{"formula": "gas-phase reaction SnCl(OH)3 → SnCl(OH)2 + OH", "xc": "a collision-limit estimate on ωB97M(2)//PBE0-D3(BJ)", "remark": "not checked against measurements", "upper limit of log10 k∞ (k∞ in s⁻¹) at 200 °C": -23.3, "upper limit of log10 k∞ (k∞ in s⁻¹) at 300 °C": -16.2, "upper limit of log10 k∞ (k∞ in s⁻¹) at 400 °C": -11.2}
{"formula": "the gas-phase reaction HfCp2(OEt)2 → HfCp2(OEt) + OEt", "xc": "a collision-limit estimate on ωB97M-V//PBE0-D3(BJ)", "remark": "not checked against measurements", "upper limit of log10 k∞ (k∞ in s⁻¹) at 200 °C": -25.1, "upper limit of log10 k∞ (k∞ in s⁻¹) at 300 °C": -17.1, "upper limit of log10 k∞ (k∞ in s⁻¹) at 400 °C": -11.4}